Within r2SCAN meta-GGA, Th₃Ni₃Sb₄ (I-43d, #220) is found to have a density of 10.13 g/cm³, an energy above competing phases of -182 meV/atom and a cohesive energy of 5.17 eV/atom.
A (100)-oriented surface of Fe₂CoSi₃ (Cmmm, #65) was studied in r2SCAN meta-GGA, where its work function equals 4.81 eV.
Ag32N15S8O16F (P1) was studied in r2SCANh, where its volume equals 15.3 Å³/atom.
Within r2SCAN+rVV10, Nb₂WMo₂O₁₄ (C2/m, #12) is found to have a computed least direct gap of 2.23 eV.